Within r2SCAN, the (10-10) face of hexagonal Ti2Al (space group P-62m, No. 189) (8.7 Å film) is found to have a WF of 3.4 eV.